Computed values

formula, symmetry, theory, result
H2S2Sr, P-3m1, HSE06, calculated band gap of the monolayer 4.89 eV
Se2Zr, R-3m, HSE06, calculated band gap of the monolayer 1.19 eV
CaSb2Te4, R-3m, r²SCAN+rVV10, calculated band gap of the monolayer 1.19 eV; calculated minimum direct band gap of the monolayer 1.36 eV; calculated single-layer band gap including spin-orbit interaction 0.89 eV
NbSe2I2, C2/m, HSE06, calculated band gap of the monolayer 1.99 eV